First-principles data

| Formula | Symmetry | System | Functional | Remark | E_form [eV] |
|---|---|---|---|---|---|
| As5Ga4In2Sb | #5 | neutral Ga-site vacancy (VGa) (next to 3 As and 1 Sb), 24-atom cell, chemical potentials of the pure elements | HSE06 | doubtful: it includes the strain energy of another functional's geometry | 3.0 |
| Ga3In2P3S3 | #6 | neutral P-site vacancy (VP) (next to 4 Ga), 33-atom cell, chemical potentials of the pure elements | r2SCAN+D4 | - | 3.9 |
| UNi4Zn | F-43m | neutral U vacancy, 24-atom cell, from the pure elements | MACE-MPA-0 (machine-learned potential) | - | 2.4 |
| C5Ge2Si3 | #44 | neutral C on the Ge site (CGe) (next to 2 C), 50-atom cell, chemical potentials of the pure elements | HSE06 | doubtful: it includes the strain energy of another functional's geometry | 0.2 |
| H6LiNa2Rh | #225 | neutral Na-site vacancy (VNa), 40-atom cell, chemical potentials of the pure elements | MACE-MPA-0 (machine-learned potential) | - | 1.9 |
| Hf3N6Sc2Y | #12 | neutral Sc-site vacancy (VSc), 36-atom cell, chemical potentials of the pure elements | PBEsol | doubtful | 4.1 |
| Co2Rh9Zn | #123 | neutral interstitial O (O_i), 48-atom cell, chemical potentials of the pure elements | r2SCAN | - | 0.6 |
| AuPd4Zn5 | #123 | neutral Zn-site vacancy (VZn) (site 2 of 3), 40-atom cell, chemical potentials of the pure elements | PBEsol | - | 1.1 |
| AlMgRh2 | #225 | neutral interstitial O (O_i), 32-atom cell, chemical potentials of the pure elements | PBEsol | - | -0.1 |
| CdPb2Se2Te | #71 | neutral Te-site vacancy (VTe), 30-atom cell, chemical potentials of the pure elements | r2SCAN+rVV10 | - | 2.3 |
| AlY4Zn3 | #47 | neutral Y-site vacancy (VY) (next to 2 Al and 6 Zn), 32-atom cell, chemical potentials of the pure elements | SevenNet-l3i5 (machine-learned potential) | doubtful: the cell, or its vacuum, may be too small for this result | 1.5 |
| CaCu2Sr2 | #127 | neutral interstitial B (B_i), 30-atom cell, chemical potentials of the pure elements | PBEsol | - | 1.1 |
| Cu2HfTi3 | #99 | neutral Hf on the Cu site (HfCu) (13-fold site), 24-atom cell, chemical potentials of the pure elements | r2SCAN | - | 2.1 |
| AsBr6Cs2Na | #225 | neutral Na interstitial (Na_i), 30-atom cell, chemical potentials of the pure elements | r2SCAN+rVV10 | doubtful: it includes the strain energy of another functional's geometry | -0.3 |
| Ba2O13Zr6 | #12 | neutral interstitial Li (Li_i), 42-atom cell, chemical potentials of the pure elements | PBEsol | - | 0.3 |
| OSiY | #166 | neutral O-site vacancy (VO), 24-atom cell, chemical potentials of the pure elements | MACE-MPA-0+D3(BJ) (machine-learned potential) | - | 6.1 |